DFT results

crystal & case & theory & remark & result \\
\hline
amorphous Al3O3N & reaction Al-N + H2O → Al-OH + H-N of one molecule with one Al-N bond, at one 1.87 Å bond picked for a low transition state, with the attacked Al bonded to 3 O and 1 N, and the leaving N to 4 Al at angles of 87°, 116° and 129° to the bond, at the transition state & r2SCAN+rVV10 & a learned potential made the glass; other bonds change too; the attacked bond doesn't fully break & internuclear distance r between the attacked aluminum and the leaving nitrogen 1.94 Å; Al···O separation of the attacked centre and the guest molecule's O 2.64 Å; distance d(O–H) between the molecule's O and the H being transferred 1.40 Å; distance between the leaving-group nitrogen and the transferring hydrogen 1.15 Å \\
W (110), bare & reaction Mo(NtBu)2(NMe2)2 → Mo(NtBu)(NMe2)2* + NtBu* (Mo(NtBu)2(NMe2)2 = bis(tert-butylimido)bis(dimethylamido)molybdenum) at a full inhibitor layer of aniline (bound by aniline → C6H6N* + ½ H2; 2.0 per nm²), 1.48 nm² surface unit cell & r2SCAN+rVV10 & not checked against measurements; an unconfirmed saddle & transition-state energy referenced to the reactants at infinite separation 1.30 eV; ETS − EIS, with the adsorbed state as initial state (IS) 2.45 eV; ΔE‡ shift of the TS level by the inhibitor (inhibited − uninhibited, best site on each) 6.48 eV \\
amorphous InGaZnO4 of low density (4.75 g/cm³) & O atom (bonded to 1 In, 1 Ga and 1 Zn; 3.70 Å from the defect) at interstitial H (charge +1; as a hydroxyl; nearest metals Ga at 2.2 Å, Zn at 2.3 Å, Zn at 2.4 Å, In at 3.1 Å and Ga at 3.1 Å) & LAK on r2SCAN geometries & such values missed their lab check; a learned potential made the glass; includes a lasting rearrangement of the glass & ¹⁷O NMR quadrupolar coupling parameter C_Q 5.07 MHz \\
SiF* on Si-terminated NbSi₂(101̄2) & - & rev-vdW-DF2 & - & shortest silicon-silicon bond from adsorbate to surface 2.40 Å; shortest Si–Nb bond length between adsorbate and surface 2.67 Å; fluorine–silicon bond length in the adsorbate 1.62 Å \\